Ta<sub>2</sub>RuCo<sub>5</sub> (Cmmm), Pd<sub>Ru</sub>, 1-in-4 replacement; MS-B86bl (remark: doubtful: it includes the strain energy of another functional's geometry); substitution energy: -0.24 eV
HfPt<sub>2</sub>S<sub>6</sub> (R-3); rVV10 (remark: without LO-TO splitting); highest zone-center phonon: 325 cm-1
Co6PdPt3Ni6 (Fmm2); PET-OMat-S (machine-learned potential); volume: 12.1 Å³/atom
ZrSnSe4 (C2/m), sheet, 2 layers; r2SCAN+D3(BJ) (remark: doubtful); work function: 6.16 eV
AgCu<sub>4</sub>Al<sub>3</sub> (Pmma), B<sub>i</sub>[0], 32-atom supercell; DFT-PBEsol; density of states within about 0.4 eV of the Fermi level: 0.227 states/eV per atom
Zn<sub>2</sub>Ga<sub>4</sub>Se<sub>5</sub>S<sub>3</sub> (Pm); PET-MAD-S 1.6 (machine-learned potential) (remark: doubtful: it includes the strain energy of another functional's geometry); formation energy: -0.68 eV/atom
Sn5Se6 (C2/m), (010) surface, 18.4 Å film; DFT-PBEsol; surface energy: 0.51 J/m2
Ni<sub>6</sub>BSi<sub>2</sub> (P31m), Ge<sub>Si</sub>, 1-in-6 replacement; optPBE-vdW; density of states within about 0.4 eV of the Fermi level: 0.518 states/eV per atom
ZrPtZn2 (F-43m), (110) surface, 4.5 Å film; r2SCAN+SOC; work function: 4.12 eV
SrVO<sub>3</sub> (P2<sub>1</sub>/m), Sb<sub>V</sub>, 1-in-6 replacement; DFT (r2SCAN); lattice constant a: 6.020 Å; lattice constant b: 3.971 Å; lattice constant c: 6.919 Å; mean distance from the doped site to its 5 nearest neighbours: 2.140 Å; change in volume per atom: 1.925 %
Mg<sub>3</sub>CdZn<sub>3</sub>O<sub>7</sub> (Cm), O<sub>i</sub>[0], 28-atom supercell; DFT-PBEsol; theoretical widest gap near the Fermi level: 1.377 eV; theoretical gap between filled and empty levels: 1.377 eV
lithium hexahydridoplatinate(IV) (Li<sub>2</sub>PtH<sub>6</sub>) (Fm-3m), Fe<sub>Pt</sub>, 1-in-8 replacement; DFT (r2SCAN); net spin moment of the cell: 2 μB; largest spin moment on one atom: 1.780 μB
A15 Nb3Ge (Pm-3n), Sc substituting for Ge, 1 in 8; hybrid DFT (HSE06); density of states within about 0.4 eV of the Fermi level: 0.765 states/eV per atom
PtSe2Br2, sheet; DFT-PBEsol; electron affinity: 4.98 eV
Ag<sub>2</sub>Al<sub>2</sub>S<sub>2</sub>TeSe (P1); hybrid DFT (HSE06); formation energy: -0.75 eV/atom
C15 NbCr<sub>2</sub> (Fd-3m), Ag<sub>Nb</sub>, 1-in-8 replacement; DFT (r2SCAN); density of states within about 0.4 eV of the Fermi level: 0.848 states/eV per atom
YSc<sub>4</sub>CuS<sub>8</sub> (R3m), As<sub>S</sub> (next to 1 Cu and 3 Sc), 1-in-16 replacement; WC; theoretical widest gap near the Fermi level: 0.612 eV; theoretical gap between filled and empty levels: 0.000 eV
RhPdCuAl (F-43m), Al<sub>Rh</sub>[0], 32-atom supercell; hybrid DFT (HSE06); density of states within about 0.4 eV of the Fermi level: 0.211 states/eV per atom
La2PdAl2 (C2/m), (110) surface, 8.4 Å film; rev-vdW-DF2; theoretical band gap: 0.00 eV
Mg<sub>3</sub>Y<sub>3</sub>Au<sub>2</sub>Ag (P-62m); DFT (r2SCAN); volume: 22.9 Å³/atom
Sb<sub>4</sub>S<sub>2</sub>SeTe<sub>3</sub> (Cm), nanosheet, layer number N = 1; sX-LDA (remark: doubtful); ionization potential: 6.41 eV
Ca2LaNbO6 (C2/m); SevenNet-0+D3(BJ) (machine-learned potential); volume: 14.3 Å³/atom
WIr8 (I4/mmm), (001) surface, 3.8 Å film; DFT (r2SCAN); surface energy: 3.28 J/m2
Y<sub>8</sub>Sn<sub>5</sub>Bi (I-4), Vac<sub>Sn</sub>[0] (site 2 of 2), 28-atom supercell; DFT (r2SCAN); density of states within about 0.4 eV of the Fermi level: 0.780 states/eV per atom
Cu<sub>2</sub>SiS<sub>2</sub>Se (010) (Imm2), film thickness 5.5 Å; mBEEF; ionization potential: 5.03 eV
Cu<sub>2</sub>GaAlSe<sub>4</sub> (I-42m), Bi<sub>Se</sub>, 1-in-16 replacement; hybrid DFT (HSE06) (remark: doubtful); theoretical widest gap near the Fermi level: 0.235 eV [measured: undoped CuAl0.5Ga0.5Se2 (alloy): band gap = 2.21 eV (single crystal, 10 K, from A exciton series, wavelength-modulated reflectivity)]
Nb<sub>4</sub>V<sub>2</sub>Mo<sub>3</sub> (11-20) (P-3m1), film thickness 9.0 Å; DFT (r2SCAN) (remark: doubtful); density of states within about 0.2 eV of the Fermi level: 1.067 states/eV per atom
MgRuNiGa (Pmmm); DFT (r2SCAN); density of states within about 0.4 eV of the Fermi level: 0.535 states/eV per atom
Ba2PtNi (R3m); hybrid DFT (HSE06); density of states within about 0.2 eV of the Fermi level: 0.436 states/eV per atom; spin polarisation near the Fermi level: -22.90 %; largest spin moment on one atom: 0.580 μB
BaSiF6 (Fm-3m), (110) surface, 9.0 Å film; r2SCAN+D4; electron affinity: 1.80 eV
FrTl<sub>2</sub>In (P2<sub>1</sub>/m); DFT-PBEsol; lattice constant a: 6.913 Å; lattice constant b: 4.933 Å; lattice constant c: 9.200 Å
LaY<sub>2</sub>Cu (P4/mmm); MACE-MPA-0 (machine-learned potential); volume: 27.9 Å³/atom